First-principles data

SnNbTiN [P-6m2, No. 187] / r²SCAN / enthalpy of formation -0.9 eV/atom
Ba3Ag2Si4 [C2/m] / r²SCAN / enthalpy of formation -0.4 eV/atom
TcKBrCl6 [C2, No. 5] / r²SCAN+rVV10 / enthalpy of formation -1.1 eV/atom
UTlLiSe3 [Cmcm, No. 63] / r²SCAN+rVV10 / enthalpy of formation -1.2 eV/atom